Calculated properties

r2SCAN+rVV10 run on Hf2CSn MAX phase, oxygen substitutional on carbon, 1 in 8 (remark: doubtful: it includes the strain energy of another functional's geometry) finished: substitution energy = -2.3 eV
PET-OMAD-S+D3(BJ) (machine-learned potential) run on Bi2SbAsSe3Te3 [Pm] finished: formation energy per atom = -0.2 eV atom⁻¹
MACE-MPA-0 (machine-learned potential) run on Mo3Cr [Fm-3m] finished: formation energy per atom = 0.1 eV atom⁻¹
PW91 run on thortveitite-type magnesium diphosphate, neutral magnesium vacancy, 33-atom cell, from the pure elements (remark: doubtful: it includes the strain energy of another functional's geometry) finished: formation energy E_f = 9.2 eV
DFT (PBEsol) run on FeB-type hafnium monosilicide (remark: doubtful: it includes the strain energy of another functional's geometry) finished: formation energy per atom = -0.9 eV atom⁻¹ [experiment: formation enthalpy -34 kcal/mol (298 K, listed as formation energy)]
DFT (PBE) run on PdLi2O2 [Immm], (010) facet, 3.8 Å film finished: electron affinity = 2.5 eV
DFT (PBEsol) run on LiInO [P4/mmm], under -1.5% of biaxial strain in the (001) plane (on the ordered crystal's own axes) finished: lattice parameter a = 2.938 angstrom, unit cell dimension c = 4.472 angstrom
DFT (PBE) run on Ag2ScNaAs2 [P-62m], zirconium substitutional on scandium, 1 in 6 finished: total spin magnetic moment of the cell = 1 μ_B, largest single-site spin moment (m_max) = 0.225 μ_B